DFT results

Calculations on TiGeO4 in I41/a with WC (remark: doubtful) yield an electron effective mass m* of 2.91 m0.

With PET-OMat-S+D3(BJ) (machine-learned potential), we obtain for CaMg2S3 in P-3m1 an arithmetic mean of the Voigt and Reuss shear moduli of 50.04 GPa, a Hill-averaged Young's modulus of 122.9 GPa, a c11 of 136.6 GPa, a c12 of 43.68 GPa, a c13 of 43.84 GPa and a c33 of 141.9 GPa.